formula  space group  case  theory  lowest optical phonon at the zone centre (negative if imaginary) [cm⁻¹]
CdY2GaO  P4/mmm  -  MACE-MPA-0 (machine-learned potential)  -45.18
titanium iridium germanide TiIrGe  P-6m2  -  MACE-MPA-0 (machine-learned potential)  91.77
manganese iron germanide Mn2Fe3Ge  P6_3/mmc  -  PBEsol  95.78
Hf2ZrSiSe8  P-42m  -  SevenNet-0 (machine-learned potential)  31.73
Ti-Ga compound Ti5Ga  Cmmm  -  HSE06  154.9
calcium indium oxide Ca6In2O  Fm-3m  -  HSE03  24.36
C4H10N2O4  P2_12_12_1  at a pressure of 4 GPa  PET-MAD-S 1.6+D3(BJ) (machine-learned potential)  49.18
tin selenide SnSe  -  nanosheet  SevenNet-0 (machine-learned potential)  16.88